When a dilute Mn solute in Ta3Si (P42/n) is calculated with PBEsol, the heat of solution of Mn is 0.45 eV, the heat of solution of Mn at saturation is 0.93 eV, the change of volume by one atom of Mn is -0.6 Å³ and the binding energy of Mn with a vacancy is 0.24 eV.